wurtzite zinc sulphide by r2SCAN's harmonic phonons => band-gap ZPR (fixed lattice, r2SCAN phonons) -103 meV, vibrational correction to E$_{g}$ at room temperature and fixed lattice constants from r2SCAN lattice dynamics -196 meV